| Crystal | Symmetry | System | Method | Remark | Result |
|---|---|---|---|---|---|
| α-cristobalite SiO2(101) with 4.9 single silanols per nm² | - | N atom (in C16H41N4Nb; bonded to H, 2 C and Nb; donating an H bond to O; N-C 1.49 Å, N-Nb 2.38 Å) of reacted Nb(NtBu)(NEt2)3 (turned into C16H41N4Nb (with H2 from the slab, on O)), coverage 0.61 per nm² | r²SCAN ΔSCF on r²SCAN+rVV10 geometries | not checked against measurements; other products may be lower | core-level N 1s binding-energy shift (relative to N bonded to 2 C and Nb in gaseous Nb(NtBu)(NEt2)3, a mean over 3 such atoms) 2.87 eV; initial-state part of the N 1s shift (relative to N bonded to 2 C and Nb in gaseous Nb(NtBu)(NEt2)3, a mean over 3 such atoms) 2.81 eV; final-state (screening) part of the N 1s shift (relative to N bonded to 2 C and Nb in gaseous Nb(NtBu)(NEt2)3, a mean over 3 such atoms) 0.06 eV |
| clean β2(2×4) reconstruction of InAs(001) | - | reaction H2S(g) → SH* + H* (dissociative adsorption) at the two atoms of one dimer (bare As and bare As), outermost-layer dimer, 2.96 nm² slab cell | RPBE//r²SCAN+rVV10 | not checked against measurements | E_ads before reaction (negative = bound) -0.15 eV; reaction energy relative to the separated reactants 0.58 eV |
| rutile TiO2 | P42/mnm | Mn on Ti's site, charge 0, spin 3/2, about D2h symmetry, nucleus: Ti with 6 O at 1.93 to 1.99 Å, 2.93 Å from the atom with the most spin, mean of 2 alike | DD-PBE0 on HSE06 geometries | not checked against measurements | nuclear quadrupole coupling constant CQ of ⁴⁷Ti -20.5 MHz |
| ditungsten carbide (W₂C) | P3̄1m, No. 162 | interstitial Ge atom (Geᵢ) | DFT (r2SCAN) | - | Bader charge on Ge -0.15 e; magnetic moment on the Ge atom 0 μ_B; defect relaxation volume 14.2 Å^3; d_min(Ge-C) 2.23 Å; d_min(Ge-W) 2.45 Å |
| hexagonal germanium dioxide | - | complex of Al incorporated on the Ge sublattice and P incorporated on the Ge sublattice (Al_Ge–P_Ge), charge +1, spin 1/2, about C1 symmetry, nucleus: Ge with 4 O at 1.73 to 1.75 Å, 3.99 Å from the atom with the most spin | DD-PBE0 on HSE06 geometries | HSE06, which gave the structure, may spread the hole too far; the isotropic part lacks core polarization | isotropic ⁷³Ge hyperfine constant 2.08 MHz; ⁷³Ge axial hyperfine parameter b (defined by A∥ = a + 2b) -0.10 MHz |
| Si₀.₅Ge₀.₅(100)-2×1 with one Cl saturating the dangling bond of each dimer atom | - | etch step (*Ge)GeCl3 + HCl(g) → *GeH + GeCl4(g) (HCl breaking the last Ge-Ge back bond; once the site has reacted with 2 Cl2), starting coordination of the Ge site: 3 Cl at 2.17, 2.17, 2.18 Å + 1 Ge at 2.57 Å, scissile bond 2.57 Å, A_cell = 1.22 nm² | r²SCAN+rVV10 | includes the strain of a crowded layer; its k-points omit Γ, so the gap may be too wide; may include the relief of strain in an etched pit; one random arrangement of the alloy | E_HOMO of the reacted slab (E_vac = 0, any gas product removed) -6.32 eV; slab LUMO energy vs. vacuum after reaction, with any gas-phase product removed -4.68 eV |
| ordered inverse spinel zinc orthostannate | P4₁22, No. 91 | interstitial Ar atom (Arᵢ) | DD-RSH-CAM | the guest may have taken a host atom's site; this charge state isn't settled | Ar–Zn nearest-neighbour bond length for charge +3 2.59 Å |
| restructured clean β-Si₃N₄(0001) after a surface chlorine uptake of 12.0 atoms nm⁻² | - | in-plane supercell area: 1.50 nm2 | rev-vdW-DF2//r²SCAN+rVV10 | a rebuilt layer, which a real surface needn't reach | vacuum level shift relative to the unmodified surface, referenced to the electrostatic potential deep in the slab 0.45 eV |
| OH on the GaN(0001) surface with three F atoms per four top-layer Ga | - | molecularly adsorbed at 0.95 per nm² | r²SCAN+rVV10 | not checked against measurements; a self-trapped state could be lower; the gap nearly closes, so it's sensitive to the cell and method; the slab has an unscreened polarization field; a bond of the surface opens | Ead (negative values indicate attraction to the surface) -2.16 eV |
| gaseous InMe3(OMe2) | - | name: (dimethyl ether)trimethylindium | G0W0@ωB97X-D3(BJ)//ωB97X-D3(BJ) | not checked against measurements | EB of occupied level 8 (numbered from the HOMO, degenerate levels grouped) 17.1 eV; EB of occupied level 9 (numbered from the HOMO, degenerate levels grouped) 17.2 eV; EB of occupied level 10 (numbered from the HOMO, degenerate levels grouped) 20.8 eV; EB of occupied level 11 (numbered from the HOMO, degenerate levels grouped) 21.2 eV; EB of occupied level 12 (numbered from the HOMO, degenerate levels grouped) 22.0 eV; EB of occupied level 13 (numbered from the HOMO, degenerate levels grouped) 22.9 eV |
| reaction Zr(N(CH3)2)3(Cp)* → Zr(cyclo[CCHCHCHCH])(N(CH3)2)3* + H* on Si-terminated ZrSi2(021) (axes c < a < b) | - | - | optB88-vdW//rev-vdW-DF2 | the same calculation in rev-vdW-DF2 missed its lab check | Ea from the adsorbed reactant 0.64 eV; ETS − E(gas-phase reactant) -0.85 eV |
| Pt/a-Al₂O₃/Pt junction with (111)-oriented electrodes | - | O atom (bonded to 3 Al at 1.84 to 2.27 Å and 1 Pt at 2.12 Å; 2.5 Å into the amorphous Al2O3 from the electrode's outer plane) in a stack | PBEsol ΔSCF on r²SCAN geometries | atoms' shifts narrowly missed their lab check; one small model of the interface; the oxide's binding energies are probably too high | O 1s BE (vs. EF, calibrated to one measured line) 529.73 eV |
| amorphous Ga-Zn oxide (Ga:Zn = 1:1) | - | O atom (bonded to 2 Ga and 1 Zn; 3.54 Å from the defect) at interstitial H (charge -1; as H on metal; nearest metals Zn at 1.6 Å, Zn at 2.2 Å, Zn at 2.4 Å, Zn at 2.8 Å and Ga at 2.8 Å) | DFT (r2SCAN) | not checked against measurements; a learned potential made the glass; usually not the lowest form at this charge; includes a lasting rearrangement of the glass; without the cell's charged background, about 0.2 eV higher per unit of positive charge; with the core hole its sign may differ | initial-state O 1s core-level binding energy shift relative to the O average in the defect-free film 0.16 eV; O 1s BE shift (initial state only, same atom, defective minus pristine) -0.06 eV |
| Zr-substituted GaN (P63mc, Ga-site dopant fraction 1.39%, dopant density 6.1×10²⁰ cm⁻³) | - | neutral dopants arranged periodically, fixed undoped r2SCAN cell, without spin-orbit interaction | LAK on r²SCAN geometries | not checked against measurements | ratio of free-electron concentration to dopant concentration 1 |
| amorphous mixed oxide of indium, gallium and zinc in the atomic proportions 3:2:1 | - | O atom (bonded to 1 In, 2 Ga and 1 Zn at 1.88 to 2.25 Å), quenched structure 5, no defects | HSE06 on r²SCAN geometries | such values missed their lab check; a learned potential made the glass | oxygen-17 quadrupolar coupling C_Q 3.88 MHz |
| reaction SiH₂Cl₂* → SiHCl₂* + H* on Ru/Si-terminated CsCl-type RuSi(110) precovered with 12.3 O per nm² | - | periodic surface cell of 0.97 square nanometres | optB88-vdW//rev-vdW-DF2 | the same calculation in rev-vdW-DF2 missed its lab check on clean surfaces' barriers; the surface itself rearranges; the layer rearranges into a lower form than its reference; an adsorbed state may be short-lived; the layer has a lower arrangement that the search missed; the search may have missed a lower arrangement of the layer; may include a further rebuilding of the surface; no saddle, and the path may rise further | maximum energy along the proposed path relative to the separately adsorbed products 0.35 eV |
| iridium (Ir) | Fm3̄m, No. 225 | Si-O complex (substitutional Si and off-center substitutional O on two Ir sites), 108-site supercell, pair separation 2.97 Å, lattice-site separation 2.72 Å, 1 common host neighbor, O coordinated by 3 Ir | DFT (r2SCAN) | - | excess relaxation volume of the pair over the two separated defects combined 0.4 Å^3; maximum host-atom displacement 0.14 Å; Bader charge on Si 0.94 e; d_min(Si-Ir) 2.62 Å; off-centre shift of silicon relative to its lattice site 0.06 Å; Bader charge on O -0.80 e |
| otherwise H-terminated Si(001)-(2×1) with rebonded SB steps | - | reaction SiH3CH3(g) → SiH3* + CH3* (dissociative adsorption) at the two atoms of the upper terrace's last dimer (bare Si and bare Si), 4.73 nm² simulation cell | transition-state theory on r²SCAN+rVV10 | this method missed its lab check on barriers; a bare dimer is flat rather than buckled in some state | log10 of the surface reaction rate constant in s⁻¹, starting from the adsorbed state, at 800 °C 6.7 |
| gaseous GeH2(NH3) | - | name: amminedihydridogermanium | binary-encounter-Bethe (BEB) theory on G0W0 levels//ωB97X-D3(BJ) | not checked against measurements | energy of the electron-impact ionisation cross-section maximum 56 eV |
| reaction Rh(acac)(cod)* → Rh(CH3C(O)CHC(CH2)O)(cod)* + H* on Rh(111) precovered with 11.4 Al per nm² | - | 1.57 nm² cell, acac: acetylacetonate, cod: 1,5-cyclooctadiene | harmonic transition-state theory on rev-vdW-DF2 | this method missed its lab check on clean surfaces' barriers; the layer has a lower arrangement that the search missed; the surface itself rearranges; the search may have missed a lower arrangement of the layer; may be too fast, as any rise to the separated fragments isn't counted | log10 of the reaction probability per gas-surface collision at 300 °C 0.0 |
| slab of Pca2_1 Hf₀.₅Zr₀.₅O₂(111) in contact on both sides with the (111) surface of short-circuited iridium electrodes | - | 6 cation planes thick, ordered alloy, fcc Ir strained to fit the film, abrupt single-domain model, polarization counted from cubic fluorite, with 1/2 F added for each outermost cation at its top interface, polarized toward the top interface, planes counted from the interface that the polarization points away from | r²SCAN+rVV10 | not checked against measurements | average Bader charge of the cations in cation plane 1 2.61 e; average Bader charge of the cations in cation plane 2 2.67 e; average Bader charge of the cations in cation plane 3 2.67 e; average Bader charge of the cations in cation plane 4 2.67 e; average Bader charge of the cations in cation plane 5 2.67 e; average Bader charge of the cations in cation plane 6 2.60 e |
| a bilayer of ZrSSe (Se-Zr-S from the bottom) on SnSe2 midway between AbC AbC and AbC BcA stacking | - | sites lettered from the bottom, anions in capitals, strained to a common lattice | optB86b-vdW | not checked against measurements | electrostatic potential difference (vacuum above minus vacuum below) 47.4 mV |
| sinoite (disilicon dinitride oxide) | - | Wᵢ diffusion, path: the lowest for long-range travel along one line, charge +2 | DFT (PBEsol) | a change of spin could lower the barrier; the supercell may bias an open shell's anisotropy; not checked against measurements | ∂Em/∂ε_biax in the (001) plane, tensile strain positive -151 meV/%; strain derivative of the migration barrier for uniaxial stress along [100] (tensile strain positive) -15 meV/% |
| the reaction Mo(C6H6)2(g) + 4 SiH3Cl(g) → MoSi2(s) + C6H6(g) + 2 SiCl2(g) + 3 C2H2(g) + 6 H2(g) | - | - | RPBE//rev-vdW-DF2 | this method missed its lab check, putting depositions too far uphill | ΔE_elec of reaction 5.95 eV; reaction Gibbs energy at 200 °C with all gaseous species at partial pressures of 1 bar 0.77 eV; reaction Gibbs energy at 300 °C with all gaseous species at partial pressures of 1 bar -0.20 eV; reaction Gibbs energy at 400 °C with all gaseous species at partial pressures of 1 bar -1.17 eV |
| non-crystalline In-Ga oxide of metal composition In:Ga = 1:5 | - | O atom (bonded to 1 In and 2 Ga; 3.45 Å from the defect) at interstitial H (charge +1; as a hydroxyl; nearest metals Ga at 2.4 Å, Ga at 2.6 Å, Ga at 2.9 Å, Ga at 2.9 Å and In at 3.1 Å) | DFT (r2SCAN) | such values missed their lab check; a learned potential made the glass; includes a lasting rearrangement of the glass | oxygen-17 quadrupolar coupling C_Q 5.73 MHz; quadrupolar asymmetry parameter ηQ 0.24 |
| aluminum antimonide (AlSb) | F4̄3m, No. 216 | substitutional Ga on the Al site at the Al-core 90° Shockley partial, Burgers vector 1/6⟨112⟩, line along ⟨110⟩, glide plane (111), core structure: glide set, with the double-period reconstruction, one defect per 17.5 Å of line | DFT (r2SCAN) | - | nearest-neighbor distance of Ga at the dislocation core, charge state 0 2.54 Å; Löwdin atomic charge of Ga at the dislocation core (defect charge state 0) -0.24 e; distance from the dislocation core center to the most stable site, q = 0 3.1 Å; excess Voronoi cell volume in the defect-free core at its preferred segregation site (charge state 0) 1.4 % |
| aqueous cleavage of the Ge-Ge bond of GeH2-Ge on an edge of a ten-atom cage cut from germanium and capped with H, as on a (100) face (a cluster model of germanium) by OH⁻ | - | with 3 extra water molecules treated explicitly, 1 mol L⁻¹ etchant, direct pathway involving no adduct | LC-ωPBE-D3(BJ)/SMD//B3LYP-D4 | this method missed its lab check | Gibbs free energy of association of the separated reactants into the reactant complex at 25 °C 23.1 kJ mol⁻¹; G_rel of TS1 (Ge-O formation, Ge-Ge scission, H transfer, T = 25 °C, isolated reactants as zero) 99.6 kJ mol⁻¹; ΔG of the intermediate vs. separated reactants (bond broken, new group bound to the center, 25 °C) 98.4 kJ mol⁻¹; Gibbs energy ΔG of transition state 2 (transfer of hydrogen) relative to the infinitely separated reactants at 25 °C 128.0 kJ mol⁻¹; free energy of the product complex with respect to the isolated reactants at 25 °C 58.7 kJ mol⁻¹ |
| non-crystalline In-Zn oxide of metal composition In:Zn = 2:1 | - | In atom (bonded to 5 O; 3.57 Å from the defect) at an O vacancy (charge 0; the missing O was bonded to 3 In and 1 Zn; nearest metals In at 1.2 Å, In at 2.2 Å, In at 2.4 Å, Zn at 2.6 Å and In at 3.6 Å) | LAK on r²SCAN geometries | such values missed their lab check, which had only other elements; a learned potential made the glass; it may ionize in a larger cell | ¹¹⁵In C_Q -130 MHz |
| F-decorated V_O near the interface between the (001) face of monoclinic HfO₂ and amorphous SiO₂ | - | z = 0.2 Å into m-HfO₂, with z = 0 at interface 1 | DFT (r2SCAN) | one site in one model; the defect moves or rebonds away from this site; includes a wider rearrangement of the stack; its depth differs with its charge; not checked against measurements | binding energy of F relative to a free F atom (positive if bound), charge state +1 before and after binding 7.23 eV; binding energy of F relative to a free F atom (positive if bound), charge state -1 before and after binding 6.42 eV; binding energy (positive if bound) relative to a free F atom (Fermi level at the VBM of monoclinic HfO2) 2.43 eV; binding energy (positive if bound) relative to a free F atom (Fermi level at mid-gap of monoclinic HfO2) 4.72 eV; binding energy (positive if bound) relative to a free F atom (Fermi level at the CBM of monoclinic HfO2) 6.42 eV |
| antipolar o-ZrO₂ (Pbca) with 6.25% La cation substitution compensated by 1.56% vacancies on the O sublattice | - | polar-phase (001) in-plane lattice, ε∥ = +2%, this phase in its lowest-energy epitaxial orientation, single quasirandom Zr₃₀La₂O₆₃ supercell | DFT (LDA) | not checked against measurements | total energy relative to the ferroelectric orthorhombic (Pca2_1) film -17.1 meV per formula unit |
| formation of [VO(C₂H₃O₂)(H₂O)₄]⁺ from [VO(H₂O)₅]²⁺ and C₂H₃O₂⁻ with release of H₂O in aqueous solution | - | ligand, in any protonation state: acetate | ωB97M-V/SMD//B3LYP-D4 with no outer waters | this method missed its lab check; the method's mean absolute error on like measurements is 9.3 log units | log stability constant (log₁₀ K) at 25 °C 12.3; ΔG° of reaction at 25 °C -70.3 kJ mol⁻¹ |
| non-crystalline In-Zn oxide of metal composition In:Zn = 1:1 | - | O atom (of those within 4 Å) whose 1s level changes most at an O vacancy (charge 0) | r²SCAN with a full core hole | such values missed their lab check; a learned potential made the glass; some sites may ionize in a larger cell; some sites aren't minima in HSE06; some sites include a lasting rearrangement of the glass | mean shift of the O K-edge absorption onset for the 10 sites coordinated by 2 In and 2 Zn, relative to the same atom in the defect-free structure -0.22 eV; mean shift of the O K-edge absorption onset for the 3 sites coordinated by 3 In and 1 Zn, relative to the same atom in the defect-free structure -0.25 eV; mean shift of the O K-edge absorption onset for the 7 sites coordinated by 1 In and 3 Zn, relative to the same atom in the defect-free structure -0.02 eV; 25-site average of the O K-edge NEXAFS centroid shift with respect to the same atom in the defect-free cell -0.05 eV; first-moment (centroid) shift ΔE of the O K-edge absorption versus the same atom in the defect-free host, lowest of 25 sites -0.27 eV; change in centroid energy of an atom's O K-edge absorption on introducing the defect, highest of 25 sites 0.34 eV |